| formula | space group | case | functional | cell parameter a [Å] | lattice parameter c [Å] | ⟨dNN⟩ (dopant site, 5-fold coordination) [Å] | atomic volume change ΔΩ/Ω0 [%] |
|---|---|---|---|---|---|---|---|
| TaNbC2 | P-3m1 | O substituting for C (next to 4 Nb and 1 Ta), 25% O | r2SCAN | 3.697 | 8.806 | 2.176 | -0.703 |